rev-vdW-DF2 run on reaction HCHO* → HCO* + H* on Ru(0001) precovered with 1.3 DMPD per nm², 1.59 nm² cell, dmpd: 2,4-dimethylpentadienyl finished: carbon-hydrogen distance in the activated complex (bond being broken) = 1.54 Å, TS imaginary mode frequency with a frozen slab (absolute value) = 687 cm⁻¹, net Bader charge of the adsorbate at the transition state = -0.66 e, E_ZPE(TS) − E_ZPE(IS) = -0.15 eV
rev-vdW-DF2 run on the reaction Rh(CH2CHCH2)3* + O* → Rh(CH2CHCH2)2(CH2CHCH)* + OH* on Rh(100) (remark: the barrier may be far too high, as the path may not begin at the reactant's lowest pose) finished: carbon-hydrogen distance in the activated complex (bond being broken) = 1.32 Å, H···O distance in the TS geometry (bond making) = 1.34 Å, TS imaginary mode frequency with a frozen slab (absolute value) = 1328 cm⁻¹, net Bader charge of the adsorbate at the transition state = -0.84 e, E_ZPE(TS) − E_ZPE(IS) = -0.09 eV
rev-vdW-DF2 run on H atom transfer from adsorbed CH₃CH₂CH₂CH₃ to the Al-terminated Ni₂Al₃(101̄1) surface, leaving CH₃CH₂CH₂CH₂* finished: carbon-hydrogen distance in the activated complex (bond being broken) = 1.48 Å, TS imaginary mode frequency with a frozen slab (absolute value) = 1267 cm⁻¹, net Bader charge of the adsorbate at the transition state = -0.75 e, E_ZPE(TS) − E_ZPE(IS) = -0.16 eV
rev-vdW-DF2 run on reaction Ni(acac)2* → Ni(CH3C(O)CHC(CH2)O)(acac)* + H* on Ni/Si-terminated NiSi(010) (axes b < a < c), acac: acetylacetonate (remark: the barrier may be far too high, as the path may not begin at the reactant's lowest pose) finished: carbon-hydrogen distance in the activated complex (bond being broken) = 1.53 Å, TS imaginary mode frequency with a frozen slab (absolute value) = 780 cm⁻¹, net Bader charge of the adsorbate at the transition state = -2.05 e, E_ZPE(TS) − E_ZPE(IS) = -0.16 eV
rev-vdW-DF2 run on reaction Rh(Cp)* → Rh(cyclo[CCHCHCHCH])* + H* on Al/Rh-terminated RhAl(110) precovered with 2.0 Al(CH3) per nm², 1.01 nm² cell finished: carbon-hydrogen distance in the activated complex (bond being broken) = 1.62 Å, TS imaginary mode frequency with a frozen slab (absolute value) = 808 cm⁻¹, net Bader charge of the adsorbate at the transition state = -1.75 e, E_ZPE(TS) − E_ZPE(IS) = -0.18 eV
rev-vdW-DF2 run on the reaction CoCp(CO)2* → Co(cyclo[CCHCHCHCH])(CO)2* + H* on Si-terminated CoSi2(111) precovered with 3.4 (Cp) per nm², 1.49 nm² cell (remark: the barrier may be far too high, as the path may not begin at the reactant's lowest pose; the surface itself rearranges; the layer rearranges into a higher form than its reference, and a lower one may exist; the search may have missed a lower arrangement of the layer) finished: carbon-hydrogen distance in the activated complex (bond being broken) = 1.58 Å, TS imaginary mode frequency with a frozen slab (absolute value) = 1163 cm⁻¹, net Bader charge of the adsorbate at the transition state = -2.30 e, E_ZPE(TS) − E_ZPE(IS) = -0.19 eV
rev-vdW-DF2 run on cyclo[C(CH₂)CCCHCH(O)]_ads → cyclo[C(CH)CCCHCH(O)]_ads + H_ads at the iridium (100) surface finished: carbon-hydrogen distance in the activated complex (bond being broken) = 1.59 Å, TS imaginary mode frequency with a frozen slab (absolute value) = 905 cm⁻¹, net Bader charge of the adsorbate at the transition state = -1.04 e, E_ZPE(TS) − E_ZPE(IS) = -0.16 eV
rev-vdW-DF2 run on CH₃CH(CH₃)OH* → CH₃C(CH₃)OH* + H* on Mo(110) precovered with 2.9 (CH₃)₃CN/nm², 1.75 nm² cell finished: carbon-hydrogen distance in the activated complex (bond being broken) = 1.54 Å, TS imaginary mode frequency with a frozen slab (absolute value) = 998 cm⁻¹, net Bader charge of the adsorbate at the transition state = -0.42 e, E_ZPE(TS) − E_ZPE(IS) = -0.17 eV